{"formula": "orthorhombic AlCu₃P₂", "sg": "Pna2₁, orthorhombic", "xc": "r²SCAN+rVV10", "volume [A^3/atom]": 15.1}